Calculations on Cl on Si's site in diamond cubic Si (Fd-3m) (charge 0, spin 1/2, about C1 symmetry, nucleus: Si with 4 Si at 2.35 to 2.36 Å, 6.81 Å from the atom with the most spin) with r²SCAN on HSE06 geometries (remark: may be spin-contaminated; rough, as it's sensitive to the k-mesh; the isotropic part lacks core polarization) yield a ²⁹Si isotropic hyperfine coupling constant of 37.0 MHz and an anisotropic part b of the silicon-29 hyperfine interaction (where A∥ = a + 2b) of 2.47 MHz. With RPBE on r²SCAN geometries, we obtain for Pt_{Si} in hexagonal Ti3SiC2 (No. 194) (remark: not checked against measurements) a solution energy of Pt relative to bulk Pt and bulk Si of 0.00 eV. Calculations on CHCHCH adsorbed on Pt(111) with optB88-vdW//rev-vdW-DF2 (remark: the same calculation in rev-vdW-DF2 missed its lab check) yield a formation energy with CH4(g) and H2(g) as reference states of 2.94 eV. With PBEsol + non-self-consistent spin-orbit coupling on rescaled r²SCAN geometries, we obtain for an unsupported (101) film with a thickness of 1.86 nm, made of tetragonal intermetallic Ru2Al3 (No. 139) (31 atomic layers, both faces Al-terminated and cut 0.58 Å above the next Al layer, 300 K, current along [1-1-1]) (remark: not checked against measurements) a ballistic Landauer conductance per width of 6.12 G₀/nm, a ballistic electrical conductance divided by cross-section area of 0.254 ×10¹⁵ S/m², a (G_bal/A)/(G_bal/A)_bulk of 0.801 and a fraction of bulk conductivity at the same constant scattering time of 0.525. With r²SCAN+rVV10, we obtain for a gain peak (mostly the bend of OH bonded to Hf and Si) in the infrared difference spectrum (after less before, reacting groups only, field normal to the surface, 20 cm-1 line width) of the step O-H* + HfI4 → O-HfI3* + HI on (101)-oriented alpha-cristobalite SiO2 with 4.9 Q3 Si-OH surface sites per nm² (1.6 nm² cell) (remark: not checked against measurements; the product may have lower forms) an IR intensity increase ΔI per cell, as one line of the same peak height of 130 km/mol. With ωB97M-V//r²SCAN+rVV10, we obtain for the etch step HF(g) → F (on 1 Ti) + H (on 1 O), with the surface's Ti-F formed (HF splitting its H-F bond, starting over Ti and O) on fluorinated anatase TiO2(001) carrying 4.7 atop F per square nanometre (1.28 nm² cell) (remark: not checked against measurements; other bonds change too) a reaction energy of the same dissociation from separated reactants to the lowest-energy product found (bonding may differ from the equation) of -1.00 eV. With HSE06 on r²SCAN+rVV10 geometries, we obtain for Se-site-doped 2H-MoSe2 (P63/mmc) with an atomic ratio Cl/(Se + Cl) of 2.08% (6.7×10²⁰ cm⁻³) (bulk layered crystal, periodic array of neutral dopants, at the undoped r2SCAN+rVV10 lattice, site symmetry 3m, no spin-orbit coupling) (remark: not checked against measurements) a calculated host bandgap before doping of 1.388 eV. With r²SCAN+rVV10 + harmonic transition-state theory on rescaled r²SCAN geometries and vibrations, we obtain for O migration by the interstitial mechanism in NbSi2 (P6222) (in the fastest direction, within the (001) plane, under 1 bar of O2, as if the solution stayed dilute and no compound formed) (remark: not checked against measurements; reaching this path from the most stable site may cost more; beyond the dilute limit, so only a formal value) a base-10 logarithm of the permeability in atoms per meter per second at 100 °C of 16.1 and a base-10 logarithm of the permeability in atoms per meter per second at 400 °C of 16.5. With PBEsol on HSE06 geometries, we obtain for Rh_{i} in beta-Si3N4 (No. 176) (charge +1, spin 1, about S6 symmetry, nucleus: Si with 4 N at 1.71 to 1.76 Å, 2.81 Å from the atom with the most spin, mean of 6 alike) a site spin magnetisation (Voronoi-cell integration) of -0.002 electrons. Calculations on the reaction TiCpCl3* → TiCl3* + (Cp)* on Al-terminated γ-TiAl(110) precovered with 5.8 C2H5 per nm² (1.37 nm² cell) with rev-vdW-DF2 (remark: this method missed its lab check on clean surfaces' barriers; the surface itself rearranges; the layer rearranges into a higher form than its reference, and a lower one may exist; may include a further rebuilding of the surface; only an estimate, as no saddle converged; it binds differently on the clean surface; the clean surface's value is doubtful) yield a ΔΔE_TS (covered − clean, each vs. gas phase) of 3.21 eV. Calculations on an In atom (with a share of the trapped electrons; neighbours O at 2.11, 2.15, 2.15, 2.26 and 2.47 Å; nearest metal Ga at 3.06 Å; 2.13 Å from the defect) at an O vacancy (charge 0; the missing O was bonded to 3 In and 1 Ga; nearest metals Ga at 1.6 Å, In at 2.1 Å, In at 2.3 Å, In at 2.6 Å and In at 3.2 Å) in amorphous In-Ga oxide (In:Ga = 1:1) with r2SCAN (remark: not checked against measurements; a learned potential made the glass; with the core hole its sign may differ) yield an initial-state ΔBE(In 1s) vs. the In mean in the defect-free film of 0.23 eV and an In 1s BE shift (initial state only, same atom, defective minus pristine) of 0.12 eV. With ωB97M-V/SMD//B3LYP-D4, we obtain for the aqueous cleavage of the Zn-O bond of Zn(OH)(H2O)2-OZn(OH)(H2O)2 (a cluster model of an oxide of In, Ga, Zn or Sn, such as IGZO or ITO) by HF2⁻ (3 further explicit waters, etchant at 1 mol/L, an alternative to the lowest path found, a path on which the metal first binds the new group) (remark: this method missed its lab check; the metal has fewer neighbors than in many solids, so may react far more easily than its film; the metal may hold too few waters; ωB97M-V's barriers on metals are below measured ones; forms with a further bridge, which can be much lower, were left out) a Gibbs free energy barrier at 25 °C (largest rise from the reactants or any preceding minimum) of 40.6 kJ/mol.